1. WI4 adsorbed on W(110): detailed balance with unit sticking on r2SCAN+rVV10//rev-vdW-DF2 (remark: the same calculation in rev-vdW-DF2 missed its lab check on binding energies; some starts fell apart, so it may be short-lived) log₁₀ of the desorption rate coefficient in s⁻¹ at 200 °C -62.7, log₁₀ of the desorption rate coefficient in s⁻¹ at 300 °C -48.6, log₁₀ of the desorption rate coefficient in s⁻¹ at 400 °C -38.7
2. C₂H₅/Cu(111) adsorption system: rev-vdW-DF2 q_ads (Bader) -0.25 e, change in work function due to adsorption of one adsorbate per 0.9 nm² -0.41 eV, upper end of the adsorbate's harmonic vibrational spectrum 2986 cm⁻¹
3. SiH₂Br* dissociation to SiH₂* + Br* over the hexagonal MoSi₂(101̄1) surface with Si termination: r2SCAN+rVV10//rev-vdW-DF2 (remark: the same calculation in rev-vdW-DF2 missed its lab check) forward barrier E_a,fwd, referenced to the adsorbed reactant 0.04 eV
4. Al(acac)(CH3)2 adsorbed on Rh(211), acac: acetylacetonate: r2SCAN+rVV10//rev-vdW-DF2 (remark: the same calculation in rev-vdW-DF2 missed its lab check; some starts fell apart, so it may be short-lived; the slab's lower magnetic state isn't used) adsorption energy, with more negative values meaning stronger binding -2.83 eV, formation energy referenced to solid Al and gas-phase CH₄, H₂O and H₂ 2.54 eV
5. HN(CH₃)₂* on TiSi₂(131) (C54 phase, Si/Ti termination, cell with a < b < c): detailed balance with unit sticking on RPBE//rev-vdW-DF2 (remark: the same calculation in rev-vdW-DF2 missed its lab check on binding energies) log₁₀ of the desorption rate coefficient in s⁻¹ at 200 °C 7.6, log₁₀ of the desorption rate coefficient in s⁻¹ at 300 °C 9.1, log₁₀ of the desorption rate coefficient in s⁻¹ at 400 °C 10.2
6. unsupported (101) slab of rutile TiO₂ (space group P42/mnm) containing 6 cation layers, 2×1 supercell, 3 H₂O adsorbed on each surface per 50 Å² cell: one-shot HSE06 on r2SCAN+rVV10 orbitals and geometries (remark: not checked against measurements; sensitive to the arrangement of H; one-shot gaps come out too wide in this compound; the k-mesh can miss a band edge) electron affinity E_ea of the termination with the higher vacuum energy 3.00 eV, electron affinity (EA) on the lower-vacuum-level side 2.92 eV, computed bandgap energy (counting any surface states) 4.0 eV
7. amorphous In-Zn-O with In:Zn = 1:3, O atom (bonded to 2 In and 2 Zn; 3.51 Å from the defect) at interstitial H (charge -1; as H on metal; nearest metals Zn at 1.6 Å, Zn at 1.7 Å, In at 2.7 Å, Zn at 2.7 Å and In at 2.8 Å): HSE06 on r2SCAN geometries (remark: such values missed their lab check; a learned potential made the glass; usually not the lowest form at this charge) ¹⁷O quadrupolar coupling constant C_Q 3.75 MHz
8. CH₂OH* → CH₂* + OH* on Ni(111): harmonic transition-state theory on RPBE//rev-vdW-DF2 log10 of the rate constant of the forward reaction in s⁻¹ at 200 °C 6.8, log10 of the rate constant of the forward reaction in s⁻¹ at 300 °C 7.9, log10 of the rate constant of the forward reaction in s⁻¹ at 400 °C 8.7, log₁₀(k_−1/s⁻¹), reverse step, per site with θ = 1 for each reacting adsorbate, T = 300 °C 2.4